| Crystal | System | Theory | Remark | Result |
|---|---|---|---|---|
| reaction cyclo[CH(SiH3)CHCHCHCH]* → (Cp)* + SiH3* on Sc/Si-terminated ScSi(010) (axes c < a < b) | - | rev-vdW-DF2 | not checked against measurements; the program warned about an electronic state | reaction energy for separately adsorbed reactants and products -0.82 eV |
| O-terminated TiN(111) with 1 ML O on the sites of the next N layer and H on 1/3 of the O atoms | reaction O-H* + Mo(MeCp)(CO)2(NO) → O-Mo(CO)2(NO)* + MeCpH (Mo(MeCp)(CO)2(NO) = dicarbonyl(methylcyclopentadienyl)(nitrosyl)molybdenum), 0.93 nm² surface unit cell | optB88-vdW//r²SCAN+rVV10 | not checked against measurements; the gaseous product is hardly bound there | reaction energy to the adsorbed products, relative to the separated reactants -0.32 eV |
| ZrO₂ with an amorphous structure | reaction Zr-O + HCl → Zr-Cl + H-O of one molecule with one Zr-O bond, single typical site: bond length 2.05 Å, Zr under attack with 7 O neighbors, departing O with 3 Zr neighbors and angles to the bond of 98° and 140° | r²SCAN on r²SCAN+rVV10 geometries | the same calculation in r2SCAN+rVV10 missed its lab check on reaction energies; a learned potential made the glass; other bonds change too; the search is unsure in glasses with a metal; the molecule falls apart with no barrier; the attacked bond doesn't fully break; includes a lasting rearrangement of the glass | ΔrE relative to the infinitely separated molecule and glass, negative if exoergic 1.63 eV |
| CHC(C)OH(ads) → CHC(C)O(ads) + H(ads) on the Rh(211) surface | - | RPBE//rev-vdW-DF2 | not checked against measurements | reaction energy for separately adsorbed reactants and products 0.09 eV |
| amorphous HfO₂ surface with an OH density of 6.7 nm⁻² | reaction O-H* + HfCp(NMe2)3 → O-Hf(C5H5)(NMe2)2* + HNMe2 (HfCp(NMe2)3 = (cyclopentadienyl)tris(dimethylamido)hafnium) at a full inhibitor layer of methanesulfonic acid (bound by MeSO3H + OH* → CH3SO3* + H2O; 4.2 per nm²), less one molecule per cell,, 1.19 nm² surface unit cell | optB88-vdW//r²SCAN+rVV10 | not checked against measurements; one patch of a glass that a learned potential made; the reference layer relaxed to a lower form | E(separated products) − E(separated reactants) 0.14 eV |
| decomposition of chemisorbed or physisorbed CH₃NHCCH₂ to surface-bound CH₂CNHCH₂ and H on Co/Si-terminated CoSi(100) | - | rev-vdW-DF2 | not checked against measurements | reaction energy for separately adsorbed reactants and products 0.38 eV |
| CH₃CH₂C* → CH₃CHC* + H* on the Si-terminated C54-TiSi₂(111) surface | - | r²SCAN+rVV10//rev-vdW-DF2 | not checked against measurements | reaction energy for separately adsorbed reactants and products 0.16 eV |
| Co(CH₂CCH₂)(CO)₂(ads) → Co(CO)₂(ads) + CH₂CCH₂(ads) on Co(0001) | - | rev-vdW-DF2 | this method puts whole depositions too far uphill; the program warned about an electronic state | reaction energy for separately adsorbed reactants and products 0.21 eV |
| pristine Mo(110) | reaction Mo(C6H6)2 → C12H11Mo* + H* (by C-H scission) at a full inhibitor layer of bis(dimethylamino)dimethylsilane (bound by SiMe2(NMe2)2 → SiC6H17N2* + ½ H2; 2.0 per nm²), less one molecule per cell,, 1.54 nm² surface unit cell | rev-vdW-DF2//r²SCAN+rVV10 | not checked against measurements; a structure isn't fully relaxed; the inhibitors move aside, over an unknown barrier | reaction energy to the adsorbed products, relative to the separated reactants -2.75 eV |
| the reaction Rh(cyclo[CCHCHCHCH])(C2H4)2* → Rh(C2H4)2* + cyclo[CCHCHCHCH]* on Al/Rh-terminated RhAl(110) | - | r²SCAN+rVV10//rev-vdW-DF2 | this method puts whole depositions too far uphill | reaction energy for separately adsorbed reactants and products 0.09 eV |
| reaction Ru(acac)2(CO)2* → Ru(acac)2(CO)* + CO* on Al-terminated RuAl(100) | acac: acetylacetonate | rev-vdW-DF2 | this method puts whole depositions too far uphill | reaction energy for separately adsorbed reactants and products -0.99 eV |
| Cl atom transfer from adsorbed SiCl₂F to the Si-terminated Mo₃Si(110) surface, leaving SiClF* | - | RPBE//rev-vdW-DF2 | not checked against measurements | reaction energy for separately adsorbed reactants and products 0.28 eV |